First-principles data

At the r2SCAN meta-GGA level, Cu2GeSeTe2 in Cmc21 shows a volume of 25.0 Å³ per atom.